isolated Zr⁰–In⁰ atom pair, lowest electronic state found, relative to the separate atoms / scalar-relativistic ωB97M-V (remark: not checked against measurements) / interatomic potential at 1.3 Å 67.58 eV / interatomic potential at 1.4 Å 46.24 eV / interatomic potential at 1.5 Å 31.57 eV / interatomic potential at 1.6 Å 21.49 eV / interatomic potential at 1.8 Å 9.650 eV / interatomic potential at 2 Å 3.920 eV
isolated Mg⁰–Si⁰ atom pair, lowest electronic state found, relative to the separate atoms / scalar-relativistic Hartree-Fock (remark: not checked against measurements) / interatomic potential at 0.35 Å 1114.4 eV / interatomic potential at 0.4 Å 814.5 eV / interatomic potential at 0.45 Å 622.7 eV / interatomic potential at 0.5 Å 495.3 eV / interatomic potential at 0.6 Å 291.3 eV / interatomic potential at 0.7 Å 171.0 eV
an isolated pair of neutral Na and V atoms, lowest electronic state found, relative to the separate atoms / scalar-relativistic LDA (remark: not checked against measurements) / interatomic potential at 1.6 Å 3.825 eV / interatomic potential at 1.8 Å 1.666 eV / interatomic potential at 2 Å 0.369 eV / interatomic potential at 2.2 Å -0.418 eV / interatomic potential at 2.4 Å -0.845 eV / interatomic potential at 2.6 Å -1.050 eV
isolated Ti⁰–Kr⁰ atom pair, lowest electronic state found, relative to the separate atoms / scalar-relativistic MP2 (remark: not checked against measurements) / interatomic potential at 1.5 Å 19.31 eV / interatomic potential at 1.6 Å 13.64 eV / interatomic potential at 1.8 Å 6.694 eV / interatomic potential at 2 Å 3.313 eV / interatomic potential at 2.2 Å 1.734 eV / interatomic potential at 2.4 Å 0.995 eV
isolated S⁰–V⁰ atom pair, lowest electronic state found, relative to the separate atoms / scalar-relativistic PBE0 (remark: not checked against measurements) / interatomic potential at 0.2 Å 7152.1 eV / interatomic potential at 0.25 Å 4592.5 eV / interatomic potential at 0.3 Å 3041.7 eV / interatomic potential at 0.35 Å 2068.1 eV / interatomic potential at 0.4 Å 1458.5 eV / interatomic potential at 0.45 Å 1063.0 eV
an isolated pair of neutral Y and Os atoms, lowest electronic state found, relative to the separate atoms / scalar-relativistic PBE0 (remark: not checked against measurements) / interatomic potential at 0.8 Å 616.5 eV / interatomic potential at 0.9 Å 370.2 eV / interatomic potential at 1 Å 223.3 eV
an isolated pair of neutral Kr and Cd atoms, lowest electronic state found, relative to the separate atoms / scalar-relativistic r2SCAN (remark: not checked against measurements) / interatomic potential at 1.3 Å 58.99 eV / interatomic potential at 1.4 Å 40.49 eV / interatomic potential at 1.5 Å 28.07 eV / interatomic potential at 1.6 Å 19.61 eV / interatomic potential at 1.8 Å 9.819 eV / interatomic potential at 2 Å 5.097 eV
an isolated pair of neutral N and Ta atoms, lowest electronic state found, relative to the separate atoms / scalar-relativistic Hartree-Fock (remark: not checked against measurements; lacks spin-orbit coupling, which matters here) / interatomic potential at 0.8 Å 135.3 eV / interatomic potential at 0.9 Å 77.41 eV / interatomic potential at 1 Å 43.79 eV / interatomic potential at 1.1 Å 24.04 eV / interatomic potential at 1.2 Å 12.33 eV / interatomic potential at 1.3 Å 5.380 eV
an isolated pair of neutral Zr and Sb atoms, lowest electronic state found, relative to the separate atoms / scalar-relativistic CCSD(T) (remark: not checked against measurements; less sure, as one determinant describes the pair poorly) / interatomic potential at 1.8 Å 9.405 eV
an isolated pair of neutral K and Cu atoms, lowest electronic state found, relative to the separate atoms / scalar-relativistic MP2 (remark: not checked against measurements) / interatomic potential at 0.5 Å 1051.1 eV / interatomic potential at 0.6 Å 557.6 eV / interatomic potential at 0.7 Å 307.4 eV / interatomic potential at 0.8 Å 180.9 eV / interatomic potential at 0.9 Å 112.4 eV / interatomic potential at 1 Å 71.82 eV
isolated Cd⁰–La⁰ atom pair, lowest electronic state found, relative to the separate atoms / scalar-relativistic Hartree-Fock (remark: not checked against measurements) / interatomic potential at 2.4 Å 2.552 eV / interatomic potential at 2.6 Å 1.310 eV / interatomic potential at 2.8 Å 0.646 eV / interatomic potential at 3 Å 0.318 eV
isolated N⁰–Si⁰ atom pair, lowest electronic state found, relative to the separate atoms / scalar-relativistic r2SCAN (remark: not checked against measurements) / interatomic potential at 0.1 Å 7482.4 eV / interatomic potential at 0.125 Å 5256.9 eV / interatomic potential at 0.2 Å 2358.5 eV / interatomic potential at 0.25 Å 1540.0 eV / interatomic potential at 0.3 Å 1038.8 eV / interatomic potential at 0.35 Å 717.0 eV
isolated P⁰–V⁰ atom pair, lowest electronic state found, relative to the separate atoms / scalar-relativistic Hartree-Fock (remark: not checked against measurements) / interatomic potential at 1.6 Å 6.512 eV / interatomic potential at 1.8 Å 2.616 eV / interatomic potential at 2 Å 0.727 eV
isolated Ne⁰–Xe⁰ atom pair, lowest electronic state found, relative to the separate atoms / scalar-relativistic CCSD(T) (remark: the same calculation in r2SCAN missed its lab check on noble gases' repulsion below 80 eV; less sure, as one determinant describes the pair poorly) / interatomic potential at 0.45 Å 1424.6 eV
an isolated pair of neutral Te atoms, lowest electronic state found, relative to the separate atoms / scalar-relativistic r2SCAN (remark: not checked against measurements) / interatomic potential at 0.8 Å 778.5 eV / interatomic potential at 0.9 Å 495.9 eV / interatomic potential at 1 Å 316.5 eV / interatomic potential at 1.1 Å 205.4 eV / interatomic potential at 1.2 Å 136.1 eV / interatomic potential at 1.3 Å 91.71 eV
an isolated pair of neutral Ne and Os atoms, lowest electronic state found, relative to the separate atoms / scalar-relativistic CCSD(T) (remark: not checked against measurements; lacks spin-orbit coupling, which matters here) / interatomic potential at 0.9 Å 128.2 eV / interatomic potential at 1 Å 81.49 eV / interatomic potential at 1.1 Å 51.79 eV / interatomic potential at 1.2 Å 32.94 eV / interatomic potential at 1.3 Å 21.13 eV / interatomic potential at 1.4 Å 13.85 eV
isolated Be⁰–Sc⁰ atom pair, lowest electronic state found, relative to the separate atoms / scalar-relativistic PBE0 (remark: not checked against measurements) / interatomic potential at 2.2 Å -0.289 eV
an isolated pair of neutral F and Bi atoms, lowest electronic state found, relative to the separate atoms / scalar-relativistic PBE0 (remark: not checked against measurements) / interatomic potential at 0.25 Å 7253.2 eV / interatomic potential at 0.3 Å 4679.5 eV / interatomic potential at 0.35 Å 3165.6 eV / interatomic potential at 0.4 Å 2225.9 eV / interatomic potential at 0.45 Å 1605.7 eV / interatomic potential at 0.5 Å 1177.0 eV
isolated Mg⁰–Se⁰ atom pair, lowest electronic state found, relative to the separate atoms / scalar-relativistic LDA (remark: not checked against measurements) / interatomic potential at 0.2 Å 7804.0 eV / interatomic potential at 0.25 Å 4902.9 eV / interatomic potential at 0.3 Å 3207.5 eV / interatomic potential at 0.35 Å 2172.2 eV / interatomic potential at 0.4 Å 1522.6 eV / interatomic potential at 0.45 Å 1104.0 eV
isolated system of two neutral gallium atoms, lowest electronic state found, relative to the separate atoms / scalar-relativistic LDA (remark: not checked against measurements) / interatomic potential at 0.25 Å 9808.9 eV / interatomic potential at 0.3 Å 6453.0 eV / interatomic potential at 0.35 Å 4290.1 eV / interatomic potential at 0.4 Å 2910.9 eV / interatomic potential at 0.45 Å 2054.8 eV / interatomic potential at 0.5 Å 1499.0 eV
isolated Y⁰–Tl⁰ atom pair, lowest electronic state found, relative to the separate atoms / scalar-relativistic CCSD(T) (remark: not checked against measurements) / interatomic potential at 1 Å 278.2 eV
isolated Sr⁰–Cs⁰ atom pair, lowest electronic state found, relative to the separate atoms / scalar-relativistic CCSD(T) (remark: not checked against measurements) / interatomic potential at 0.4 Å 5599.0 eV / interatomic potential at 0.45 Å 4004.4 eV / interatomic potential at 0.5 Å 2976.7 eV / interatomic potential at 0.7 Å 1033.5 eV / interatomic potential at 0.8 Å 632.6 eV / interatomic potential at 0.9 Å 410.6 eV
isolated Ga⁰–Te⁰ atom pair, lowest electronic state found, relative to the separate atoms / scalar-relativistic r2SCAN (remark: not checked against measurements; the basis may hold a barely bound electron too tightly) / interatomic potential at 0.4 Å 4622.0 eV
isolated Y⁰–Te⁰ atom pair, lowest electronic state found, relative to the separate atoms / scalar-relativistic r2SCAN (remark: not checked against measurements) / interatomic potential at 2.4 Å -3.648 eV